When rubidium sodium hydride (Rb<sub>5</sub>NaH<sub>6</sub>) [No. 189] is calculated with DFT-PBEsol, the formation enthalpy is -0.15 eV atom⁻¹.
When intermetallic Cr<sub>5</sub>Ru<sub>3</sub> [No. 123] is calculated with DFT (LDA), the formation enthalpy is 0.15 eV atom⁻¹.
We ran WC on intermetallic Sc<sub>2</sub>Rh<sub>4</sub>ZnGa [No. 123] (remark: doubtful: it includes the strain energy of another functional's geometry) and found that its formation enthalpy is -0.88 eV atom⁻¹.
We ran PBEsol+D3(BJ) on ordered AgTe<sub>0.25</sub>S<sub>1.75</sub> [No. 1] (remark: doubtful: it includes the strain energy of another functional's geometry) and found that its formation enthalpy is -0.06 eV atom⁻¹.
We ran rVV10 on Sn<sub>3</sub>SeS<sub>5</sub> [No. 146] and found that its formation enthalpy is -0.46 eV atom⁻¹.
When RuAl7 [P-1] is calculated with DFT-HSE06 (remark: doubtful: it includes the strain energy of another functional's geometry), the formation enthalpy is -0.24 eV atom⁻¹.
When intermetallic Ca<sub>2</sub>RhNi<sub>2</sub> [No. 71] is calculated with AM05, the formation enthalpy is -0.18 eV atom⁻¹.
We ran DFT-HSE06 on magnesium palladium telluride (MgPdTe) [No. 216] (remark: doubtful: it includes the strain energy of another functional's geometry) and found that its formation enthalpy is -0.89 eV atom⁻¹.
We ran DFT-r2SCAN on Cs<sub>2</sub>KOCl [No. 123] and found that its formation enthalpy is -1.52 eV atom⁻¹.
When SnMoS2Se2 [P-6m2] is calculated with DFT-HSE06 (remark: doubtful: it includes the strain energy of another functional's geometry), the formation enthalpy is -0.37 eV atom⁻¹.
When rhodium nickel silicide (RhNiSi<sub>4</sub>) [No. 166] is calculated with DFT-r2SCAN, the formation enthalpy is -0.43 eV atom⁻¹.
When PtF<sub>2</sub>Br<sub>2</sub> [No. 65] is calculated with r²SCAN+D3(BJ), the formation enthalpy is -1.04 eV atom⁻¹.
We ran BEEF-vdW on intermetallic PdPtAuCu<sub>2</sub> [No. 8] and found that its formation enthalpy is -0.09 eV atom⁻¹.
When Y<sub>6</sub>SbAs<sub>3</sub>Se<sub>2</sub> [No. 5] is calculated with r²SCAN+SOC, the formation enthalpy is -1.88 eV atom⁻¹.
We ran MACE-MPA-0 (machine-learned potential) on intermetallic MnCo<sub>5</sub>Ni<sub>2</sub> [No. 139] and found that its formation enthalpy is 0.00 eV atom⁻¹.
We ran rVV10 on AgYTe2 [R3m] and found that its formation enthalpy is -0.66 eV atom⁻¹.
When intermetallic Ti<sub>4</sub>VPd<sub>3</sub> [No. 123] is calculated with DFT-HSE06, the formation enthalpy is -0.43 eV atom⁻¹.
We ran DFT-r2SCAN on gallium aluminum arsenide (Ga<sub>2</sub>AlAs<sub>3</sub>) [No. 36] and found that its formation enthalpy is -0.51 eV atom⁻¹.
We ran DFT-r2SCAN on LaTiIr2Ga [I-4m2] and found that its formation enthalpy is -0.87 eV atom⁻¹.
When intermetallic Ca<sub>3</sub>AuSn<sub>2</sub> [No. 123] is calculated with DFT-HSE06, the formation enthalpy is -0.66 eV atom⁻¹.
We ran DFT-HSE06 on TiHf2NbC4 [Pmm2] and found that its formation enthalpy is -0.95 eV atom⁻¹.
When Ga5AlAs6 [P31m] is calculated with DFT (LDA) (remark: doubtful: it includes the strain energy of another functional's geometry), the formation enthalpy is -0.33 eV atom⁻¹.
We ran DFT (LDA) on yttrium indium nitride (YIn<sub>4</sub>N<sub>5</sub>) [No. 119] and found that its formation enthalpy is -0.66 eV atom⁻¹.
When intermetallic Mg<sub>4</sub>Sc<sub>3</sub>Ag [No. 229] is calculated with DFT-HSE06 (remark: doubtful: it includes the strain energy of another functional's geometry), the formation enthalpy is -0.04 eV atom⁻¹.
When CdLaLuSiO<sub>6</sub> [No. 146] is calculated with DFT-r2SCAN, the formation enthalpy is -2.97 eV atom⁻¹.
We ran DFT-HSE06 on ordered Ga<sub>0.625</sub>Al<sub>0.375</sub>As [No. 38] and found that its formation enthalpy is -0.52 eV atom⁻¹.
When ScAlO<sub>3</sub> (scandium orthoaluminate) [No. 11] is calculated with TPSS (remark: doubtful: it includes the strain energy of another functional's geometry), the formation enthalpy is -3.35 eV atom⁻¹.
We ran PBEsol+D3 on Ga4SbAsBi2 [I-4] (remark: doubtful: it includes the strain energy of another functional's geometry) and found that its formation enthalpy is -0.07 eV atom⁻¹.
When intermetallic Sr<sub>4</sub>ZnTl [No. 123] is calculated with r²SCAN+SOC, the formation enthalpy is -0.27 eV atom⁻¹.
When As<sub>4</sub>SO<sub>3</sub> [No. 1] is calculated with r²SCAN+D3(BJ), the formation enthalpy is -0.53 eV atom⁻¹.
When potassium lithium indium chloride (K<sub>2</sub>LiInCl<sub>6</sub>) [No. 164] is calculated with DFT-PBEsol, the formation enthalpy is -1.67 eV atom⁻¹.
We ran DFT-PBEsol on ordered Cd<sub>0.75</sub>Hg<sub>0.25</sub>S [No. 65] and found that its formation enthalpy is -0.43 eV atom⁻¹.